Within DFT (r2SCAN), MnAl6 (Cmcm, orthorhombic) (-2.25% uniaxial strain parallel to [001]) is found to have a longest distance from Mn to its first shell of neighbours of 2.632 Å and a mean transverse strain of 0.590 %.

Within DFT-PBEsol, YMn3Ga9 (C2/m, monoclinic) (+1.5% uniaxial strain parallel to [001]) is found to have a longest distance from Mn to its first shell of neighbours of 2.703 Å and a mean transverse strain of -0.528 %.

Within DFT-PBEsol, HfMnCoPt (Pmmm, orthorhombic) ((001) biaxial strain, ε = -1%) is found to have a longest distance from Mn to its first shell of neighbours of 2.800 Å and a strain normal to the (001) plane of 1.037 %.

Mn6B2Si (Immm, orthorhombic) ((100) biaxial strain, ε = -1.6%) was studied in DFT (r2SCAN), where its longest distance from Mn to its first shell of neighbours equals 2.674 Å and its strain normal to the (100) plane equals 1.262 %.

Within DFT-PBEsol, MnB4 (Pnnm, orthorhombic) (-1.5% uniaxial strain parallel to [001]) is found to have a longest distance from Mn to its first shell of neighbours of 2.220 Å and a mean transverse strain of 0.256 %.

Mn3Pt4Ni (Cmmm, orthorhombic) (+3.6% uniaxial strain parallel to [100]) was studied in DFT-PBEsol, where its longest distance from Mn to its first shell of neighbours equals 2.709 Å and its mean transverse strain equals -1.079 %.

Within DFT-PBEsol, Nb4Mn3Fe (Pmmm, orthorhombic) ((010) biaxial strain, ε = +1.6%) is found to have a longest distance from Mn to its first shell of neighbours of 2.671 Å and a strain normal to the (010) plane of -1.702 %.

Within DFT-PBEsol, TaMnIr2 (Pmmm) (at 6 GPa) (remark: not the ground state) is found to have a longest distance from Mn to its first shell of neighbours of 2.723 Å and a change in volume of -2.012 %.

MnFe14Co (Cmmm) (-1% uniaxial strain along [100]) was studied in DFT-PBEsol, where its longest distance from Mn to its first shell of neighbours equals 2.412 Å and its mean transverse strain equals 0.345 %.

Within DFT (r2SCAN), Mn2Pd3Ni (C2/m, monoclinic) (-1.6% uniaxial strain parallel to [010]) is found to have a longest distance from Mn to its first shell of neighbours of 2.976 Å.

Within DFT-PBEsol, MnFe2Co2 (Fmm2) is found to have a longest distance from Mn to its first shell of neighbours of 2.421 Å.

Within hybrid DFT (HSE06), CuMnO2 (P-1, triclinic) (+1% uniaxial strain parallel to [100]) is found to have a longest distance from Mn to its first shell of neighbours of 1.933 Å and a mean transverse strain of -0.265 %.

Ti5CrMn6 (Immm, orthorhombic) (under an applied pressure of 5 GPa) was studied in DFT (r2SCAN), where its longest distance from Mn to its first shell of neighbours equals 3.035 Å and its change in volume equals -2.261 %.

MnFe4Pt3 (Pm, monoclinic) ((001) biaxial strain, ε = -2%) was studied in DFT-PBEsol, where its longest distance from Mn to its first shell of neighbours equals 2.788 Å and its strain normal to the (001) plane equals 1.453 %.

Within DFT (r2SCAN), MnRu3 (Pmmn, orthorhombic) ((001) biaxial strain, ε = -2.4%) is found to have a longest distance from Mn to its first shell of neighbours of 2.726 Å and a strain normal to the (001) plane of 1.786 %.

Mn3Co4Al (Cmmm, orthorhombic) ((001) biaxial strain, ε = +0.75%) was studied in DFT-PBEsol, where its longest distance from Mn to its first shell of neighbours equals 2.438 Å and its strain normal to the (001) plane equals -0.772 %.